Calculated properties

According to r2SCAN+rVV10, the clean InP(110) surface after uptake of 4.1 F atoms/nm² (1.47 nm² cell) (remark: a rebuilt layer, which a real surface needn't reach; from a provisional projection) has a baseline mean ICOHP per surviving In–P back bond, prior to modification, surface In that goes on to bond 2 added F of -4.53 eV and a final-state average ICOHP of the unbroken back bonds to P of surface In atoms having 2 added F neighbours of -4.69 eV.